Simulation summary

[GGA-PBEsol] ordered Sn0.2Si0.3Ge0.5 (space group Imm2, No. 44): calculated band gap = 0.18 eV
[GGA-PBEsol] Zn2HfSnO6(010) surface (space group P21/c, No. 14), 8.0 Å thick film: conduction band minimum below the vacuum level = 4.56 eV
[GGA-PBEsol] TiMo (space group Cmmm), (010) surface, 9.3 Å film: density of states within about 0.2 eV of the Fermi energy = 1.194 states/eV per atom
[MACE-MPA-0+D3(BJ) (machine-learned potential)] tetragonal sodium tantalate (space group P4/mbm, No. 127): bulk modulus = 145 GPa